Calculated properties

* clean Si(001)-(2×1) under +3.0% biaxial strain, reaction SiH4(g) → SiH3* + H* (dissociative adsorption) at the two atoms of one dimer (bare Si and bare Si), A = 2.51 nm² per surface cell: r²SCAN+rVV10 bond distance of the new Si-Si bond in the product state 2.34 Å, product-state bond length of the newly formed H–Si bond 1.49 Å
* otherwise H-covered Ge(001)-2×1, reaction SiHCl3(g) → SiHCl2* + Cl* (dissociative adsorption; SiHCl2 goes to the Ge atom and Cl to the Si atom) at the two atoms of one dimer (bare Ge and bare Si), 2.56 nm² cell: r²SCAN+rVV10 (remark: not checked against measurements) binding energy before reaction (negative if bound) -0.43 eV, overall reaction energy, from the separated reactants to the product -2.12 eV
* bcc elemental iron [Im$\bar{3}$m], substitutional sulfur (S$_{Fe}$): DFT-PBEsol (remark: the same calculation in RPBE missed its lab check) isotropic elastic dipole (positive for lattice expansion) -0.2 eV
* amorphous SiO2 with 4.1 OH per nm², HfI4 adsorbed, 1.45 nm² cell: r²SCAN+rVV10 (remark: one patch of a glass that a learned potential made; the reference surface relaxed to a lower form; the slab has a lower form) supercell dipole moment change due to adsorption, positive when the positive end points to the vacuum -0.73 e Å, shift in the adsorption energy due to zero-point vibrations 0.01 eV, ΔS$_{ads}$ (harmonic, 250 °C, 1 bar) -208 J/(mol K)
* gaseous SiH3(Me-amd), name: (N,N'-dimethylacetamidinato)silane: binary-encounter-Bethe (BEB) theory on Hartree-Fock orbitals with an ωB97M-V threshold (remark: not checked against measurements) total electron-impact ionization cross section at 10 eV 0.323 Å², total electron-impact ionization cross section at 12 eV 0.814 Å², total electron-impact ionization cross section at 15 eV 2.30 Å², total electron-impact ionization cross section at 20 eV 6.06 Å², total electron-impact ionization cross section at 30 eV 12.0 Å², total electron-impact ionization cross section at 50 eV 16.9 Å²
* amorphous phase of In-Ga-Zn-O with 3:1:2 cation stoichiometry, Ga atom (bonded to 6 O at 1.97 to 2.04 Å), pristine, quenched model 3: DFT-r2SCAN (remark: such values missed their lab check; a learned potential made the glass) quadrupole interaction constant C_Q of the ⁷¹Ga nucleus -6.5 MHz, EFG asymmetry parameter η 0.50
* Al$_{7}$GaN$_{8}$ [Cm], substitutional magnesium impurity at the gallium site (Mg$_{Ga}$), chemically ordered alloy, elemental reservoirs (Δμ$_{i}$ = 0 for all species): rev-vdW-DF2 with HSE06 band edges (remark: not checked against measurements) midgap formation energy -0.09 eV, stable charge state q at midgap E$_{F}$ -1 e
* asymmetric 52.2° Σ75 (3 $\bar{4}$ 0)/(2 $\bar{1}$1 10) grain boundary of CsCl-type RuAl with interstitial oxygen, site ranked 16 of 127 by stability with a machine-learned interatomic potential (1 = most stable), 0.75 solute atoms/nm²: PBEsol + Landauer transport (remark: the same calculation in r2SCAN missed its lab check on pure metals' clean boundaries) solute-induced increase in specific grain boundary resistance 0.039 fΩ m², RA product 1.32 fΩ m², mean probability of electron backscattering into the (3 $\bar{4}$ 0) grain for incidence from that grain 64.2 %, mean probability of electron backscattering into the (2 $\bar{1}$1 10) grain for incidence from that grain 64.3 %, Landauer G/A 0.4875 ×10¹⁵ S/m²
* o-hafnium dioxide [Pca2$_{1}$], substitutional carbon impurity at the oxygen site (C$_{O}$), lowest-energy configuration for each charge state: DFT-HSE06 (remark: the supercell may bias an open shell's anisotropy; not checked against measurements) dΔE_f/dε for (001) in-plane biaxial strain (positive in tension), q = +1, ε$_{F}$ = 0 at the VBM -291 meV/%, dE^f/dε under [100] uniaxial tension, charge state +1, E$_{F}$ = E$_{V}$ -139 meV/%
* SiCl$_{2}$I$_{2}$* → SiClI$_{2}$* + Cl* on Ni/Si-terminated NiSi(111): r²SCAN+rVV10//rev-vdW-DF2 (remark: the same calculation in rev-vdW-DF2 missed its lab check; a lower path, on which other bonds change too, may exist; only an estimate, as no saddle converged) forward barrier E$_{a}$,fwd, referenced to the adsorbed reactant 0.53 eV, transition-state energy referenced to the vapor-phase reactant -0.20 eV
* Mo(NH$_{2}$)I_ads + H_ads → Mo(NH$_{2}$)_ads + HI_ads on Mo$_{2}$N(001) (β phase, Mo/N-terminated): optB88-vdW//rev-vdW-DF2 (remark: the same calculation in rev-vdW-DF2 missed its lab check; the program warned about an electronic state; a much lower path may exist; no saddle, and the path may rise further) E$_{a}$ along the proposed path (from separately adsorbed reactants) 3.31 eV
* germanium [Fd$\bar{3}$m], B solute atom at an Ge lattice site, coherent TB on (111),, 0 charge state, its own carrier present, heavy-doping regime: r²SCAN (VASP) (remark: not checked against measurements) E$_{seg}$ at the site nearest the fault plane, negative for binding 0.062 eV, segregation energy at the lowest-energy site near the fault (negative = bound) -0.001 eV